Simulation summary

Calculations on $\mathrm{Hg_{Au}}$ (4-fold site) in tetragonal Ba$_{2}$PdAu$_{3}$Zn$_{4}$ (P$\bar{4}$m2) (1 in every 12 substituted) with MS1 yield a N(E) within ~0.4 eV of E$_{F}$ of 0.466 states/eV per atom.
With SOGGA, we obtain for $\mathrm{Zn_{Ga}}$ (site 2 of 3) in tetragonal HfRh$_{4}$Ga$_{3}$ (P4/mmm) (1 in every 12 substituted) a N(E) within ~0.4 eV of E$_{F}$ of 0.350 states/eV per atom.
With DFT (r2SCAN), we obtain for $\mathrm{Ge_{Ga}}$ in trigonal GaAl$_{5}$ (P$\bar{3}$m1) (1 in every 4 substituted) a N(E) within ~0.4 eV of E$_{F}$ of 0.382 states/eV per atom.
Calculations on $\mathrm{Al_{i}}^{×}$ in trigonal Ba$_{3}$AlSn$_{2}$O$_{9}$ (P$\bar{3}$m1) (supercell size: 30 atoms) with DFT-PBEsol yield a N(E) within ~0.4 eV of E$_{F}$ of 0.049 states/eV per atom.
Calculations on cubic Pt$_{3}$In$_{7}$ (Im$\bar{3}$m) with r2SCAN+rVV10 yield a N(E) within ~0.4 eV of E$_{F}$ of 0.234 states/eV per atom.
With DFT-PBEsol, we obtain for $\mathrm{Ga_{Fe}}$ in orthorhombic SrFe$_{2}$OS$_{2}$ (Pmmn) (with 12.5% gallium) (remark: not the ground state) a N(E) within ~0.4 eV of E$_{F}$ of 0.545 states/eV per atom, a spin polarisation in the vicinity of the Fermi level of -42.66 %, a total magnetization of the cell of 26.43 μ_B and a maximum atom-resolved spin moment of 3.054 μ_B.
Calculations on $\mathrm{S_{Se}}$ (site 7 of 7) in trigonal Pt$_{3}$ZrTeSe$_{7}$ (P3m1) (1 in every 21 substituted) with GFN1-xTB (tight binding) (remark: doubtful: it relaxed to a cell whose proportions differ from the given one's by over 8%) yield a N(E) within ~0.4 eV of E$_{F}$ of 0.656 states/eV per atom.
Calculations on a neutral Ca vacancy in Ca2CoNi3P4 (P-4m2) (40-atom cell) with hybrid DFT (HSE06) yield a N(E) within ~0.4 eV of E$_{F}$ of 0.272 states/eV per atom, a spin polarisation in the vicinity of the Fermi level of 9.47 % and a maximum atom-resolved spin moment of 1.919 μ_B.
Calculations on $\mathrm{Sn_{As}}$ in tetragonal SrFeRhAs$_{2}$ (I$\bar{4}$m2) (with 25% tin) with DFT (LDA) yield a N(E) within ~0.4 eV of E$_{F}$ of 0.606 states/eV per atom.
Calculations on Zr substituting for Y in YAl6 (P4/nbm) (1 in 4) with r2SCAN+D3(BJ) yield a N(E) within ~0.4 eV of E$_{F}$ of 0.301 states/eV per atom.
With DFT (r2SCAN), we obtain for $\mathrm{Ni_{Ag}}$ in cubic PtAg$_{3}$ (Pm$\bar{3}$m) (1 in every 24 substituted) a N(E) within ~0.4 eV of E$_{F}$ of 0.340 states/eV per atom, a spin polarisation in the vicinity of the Fermi level of -16.29 %, a total magnetization of the cell of 1.113 μ_B and a maximum atom-resolved spin moment of 0.921 μ_B.
Calculations on $\mathrm{V_{Sb}}^{×}$ in monoclinic CsSnSb (C2/m) (supercell size: 36 atoms) with hybrid DFT (HSE06) yield a N(E) within ~0.4 eV of E$_{F}$ of 0.141 states/eV per atom.
Calculations on a neutral Cu vacancy in Ti2Ni3Cu (P-3m1) (36-atom cell) with hybrid DFT (HSE06) yield a N(E) within ~0.4 eV of E$_{F}$ of 0.624 states/eV per atom.
Calculations on $\mathrm{Ag_{Sb}}^{×}$ in cubic Ag$_{4}$BiSb (F$\bar{4}$3m) (supercell size: 48 atoms) with DFT-PBEsol yield a N(E) within ~0.4 eV of E$_{F}$ of 0.383 states/eV per atom.
Calculations on Ge substituting for Sb in Y4SbAsSe2 (P2/m) (1 in 4) with r2SCAN+SOC yield a N(E) within ~0.4 eV of E$_{F}$ of 0.325 states/eV per atom.
With DFT (LDA), we obtain for U2N2Te (I4/mmm) a N(E) within ~0.4 eV of E$_{F}$ of 1.829 states/eV per atom, a spin polarisation in the vicinity of the Fermi level of 81.16 % and a maximum atom-resolved spin moment of 1.456 μ_B.
Calculations on $\mathrm{Ca_{Sr}}$ in hexagonal SrAgSi (P6$_{3}$/mmc) (1 in every 8 substituted) with hybrid DFT (HSE06) yield a N(E) within ~0.4 eV of E$_{F}$ of 0.555 states/eV per atom.
With DFT (r2SCAN), we obtain for cubic Pd$_{5}$Cu$_{5}$B$_{2}$ (F$\bar{4}$3m) a N(E) within ~0.4 eV of E$_{F}$ of 0.297 states/eV per atom.
With DFT-PBEsol, we obtain for PtCu2Al (P4/mmm) a N(E) within ~0.4 eV of E$_{F}$ of 0.366 states/eV per atom.
With r2SCAN-L, we obtain for $\mathrm{Co_{Pd}}$ (next to 2 Au and 10 Pd) in cubic Pd$_{7}$Au (Fm$\bar{3}$m) (with 14.3% cobalt) a N(E) within ~0.4 eV of E$_{F}$ of 1.088 states/eV per atom and a maximum atom-resolved spin moment of 2.249 μ_B.
With N12, we obtain for $\mathrm{Ga_{Au}}$ (12-fold site) in tetragonal Au$_{5}$SiSb (P4/mmm) (1 in every 20 substituted) a N(E) within ~0.4 eV of E$_{F}$ of 0.305 states/eV per atom.
Calculations on a neutral Zr vacancy (8-fold site) in Zr5Sb3 (P63/mcm) (32-atom cell) with DFT (r2SCAN) yield a N(E) within ~0.4 eV of E$_{F}$ of 0.773 states/eV per atom.
With DFT (r2SCAN), we obtain for $\mathrm{Al_{V}}$ in trirutile WV$_{2}$O$_{6}$ (1 in every 8 substituted) a N(E) within ~0.4 eV of E$_{F}$ of 0.301 states/eV per atom, a spin polarisation in the vicinity of the Fermi level of 98.45 %, a total magnetization of the cell of 14 μ_B and a maximum atom-resolved spin moment of 1.574 μ_B.
Calculations on trigonal Ni$_{2}$AuInSb (P3m1) with OFR2 yield a N(E) within ~0.4 eV of E$_{F}$ of 0.451 states/eV per atom.